DFT results

According to DFT (PBEsol), tetragonal ordered Pd2Ge0.5Si0.5 (P4/mmm) has an atomic volume of 15.7 Å³ per atom.
According to optPBE-vdW, tetragonal GaNiPd6 (P4/mmm) has a ΔHf of -0.19 eV atom⁻¹.
According to r2SCAN meta-GGA, orthorhombic Zr2B3 (Cmcm) (-1% uniaxial strain along [001]) has an atomic volume of 11.5 Å³ per atom.
At the M06-2X level, tetragonal Sn4Ti2SrBaO12 (I4mm) (+2% biaxial strain in the (001) plane) shows a theoretical lowest direct band-gap energy E_dir of 6.233 eV.